Calculated properties

MgCdSTe in P3m1, Cu substituting for Mg, under +1% of biaxial strain in the (0001) plane (on the ordered crystal's own axes), 1 in 9 | DFT (PBE) | lattice constant a 4.427 Å | lattice constant c 7.070 Å | mean distance from the doped site to its 4 nearest neighbours 2.537 Å | change in volume per atom -0.356 %
Ba2ScTaO6 in Amm2, Cl substituting for O (next to 2 Ta), 1 in 18 | DFT (PBE) | lattice constant a 8.382 Å | lattice constant b 5.991 Å | lattice constant c 5.988 Å | mean distance from the doped site to its 2 nearest neighbours 2.522 Å | change in volume per atom 3.371 %
YB2C2 in P4/mbm, Sr substituting for Y, 1 in 8 | DFT (PBE) | lattice constant a 5.357 Å | lattice constant c 3.634 Å | mean distance from the doped site to its 16 nearest neighbours 2.782 Å | change in volume per atom 1.899 %
Ga$_{4}$TeSe$_{2}$S in P2/m | PBE+D3(BJ) | lattice constant a 6.580 Å | lattice constant b 3.822 Å | lattice constant c 16.07 Å | density 4.903 g/cm³ | mean distance to the nearest neighbour 2.460 Å | β of the conventional cell 90.69 °